Calculated properties

Within r2SCAN, monoclinic CaO$_{2}$ (calcium peroxide) in No. 15 is found to have a crystallographic density D$_{x}$ of 3.15 g/cc, an energy relative to the most stable decomposition products of -2 meV per atom and a cohesive energy of 4.75 eV/atom. In experiments on CaO2 (I4/mmm), the density is 3.23 g/cm³.
TlI-type tin monosulfide was studied in rev-vdW-DF2, where its crystallographic density D$_{x}$ equals 5.18 g/cc and its energy relative to the most stable decomposition products equals 11 meV per atom. Measurements on SnS (herzenbergite, Pnma) find a density of 5.197 g/cm³ (calculated from cell, X-ray).